Computed values

| Formula | Symmetry | Case | Method | Mean transverse strain [%] |
|---|---|---|---|---|
| SrPbSn$_2$O$_6$ | R3, #146 | -1.6% [0001] uniaxial strain | r2SCAN | 0.364 |
| HfZrTa$_2$Ge$_2$ | I4mm, #107 | -0.5% [110] uniaxial strain | r2SCAN | 0.073 |
| Sb$_2$Se$_2$Te | R3m, #160 | -3% [0001] uniaxial strain | r²SCAN+D3(BJ) | 0.629 |
| hexagonal ZnSe | - | +1% [11-20] uniaxial strain | r2SCAN | -0.289 |
| Ge5Si | P3m1 | +1.6% uniaxial strain along [0001] | r2SCAN | -0.213 |
| rutile GeO$_2$ | P4$_2$/mnm, #136 | +2% [001] uniaxial strain | r2SCAN | -0.655 |
| Ti$_6$Ga$_2$C | P4/mmm, #123 | -2% [001] uniaxial strain | r2SCAN | 0.564 |
| CaLaPd$_2$As$_2$ | P-3m1, #164 | +2.4% [11-20] uniaxial strain | r2SCAN | -0.848 |